| Formula | Symmetry | Case | Functional | Remark | Isotropic ⁸⁹Y hyperfine coupling a [MHz] | Axial ⁸⁹Y hyperfine coupling b (A∥ = a + 2b) [MHz] |
|---|---|---|---|---|---|---|
| C-type yttrium oxide | - | H_i–N_O center, charge -1, spin 1/2, about C1 symmetry, nucleus: Y with 6 O at 2.24 to 2.39 Å, 3.75 Å from the atom with the most spin | hybrid DFT (HSE06) | hardly checked against measurements for such a metal; this charge is never the stable one; the orbital term is left out, and may be large; the isotropic part lacks core polarization | -27.1 | -2.99 |
| zinc-blende Si0.5Ge0.5 | - | Y_Si defect, an ordered alloy, charge 0, spin 1/2, about Cs symmetry, nucleus: Y with 4 Ge at 2.73 to 2.82 Å and 1 Si at 3.33 Å, part of the defect, 2.82 Å from the atom with the most spin | PBEsol on HSE06 geometries | sensitive to the k-mesh; rough, as it's sensitive to the k-mesh; the isotropic part lacks core polarization | -2.47 | -2.45 |
| alpha-alumina | - | O_i–Y_Al center, charge +1, spin 1/2, about C1 symmetry, nucleus: Y with 10 O at 2.02 to 3.05 Å, part of the defect, 2.45 Å from the atom with the most spin | PBEsol on HSE06 geometries | the isotropic part lacks core polarization | 3.73 | 0.24 |
| ordered Hf0.5Zr0.5O2 | Pc | Y_Hf–Mg_Hf center, polar orthorhombic phase, Hf and Zr in alternate (001) planes, charge 0, spin 1/2, about C1 symmetry, nucleus: Y with 7 O at 2.14 to 3.00 Å, part of the defect, 4.48 Å from the atom with the most spin | PBEsol on HSE06 geometries | a lower, rearranged state exists; the isotropic part lacks core polarization | 0.13 | -0.19 |